DFT results

* RuBeSi (I4mm): r2SCAN meta-GGA average volume per atom 11.1 Å³/atom
* NbCBr (Pmmn): r2SCAN+D4 average volume per atom 20.6 Å³/atom
* YbAg3 (Pm-3m): DFT (PBE) average volume per atom 21.3 Å³/atom
* tetragonal Ga3SnSr (I4mm, tetragonal): r2SCAN meta-GGA average volume per atom 23.8 Å³/atom
* KF3 (R-3m): HSE06 hybrid DFT average volume per atom 15.5 Å³/atom
* KNa2Bi3F12 (P3): r2SCAN meta-GGA average volume per atom 13.7 Å³/atom
* NaBeSi2P (P3m1): r2SCAN meta-GGA average volume per atom 18.2 Å³/atom
* rhombohedral AlH6La (R-3m, rhombohedral): r2SCAN meta-GGA average volume per atom 9.7 Å³/atom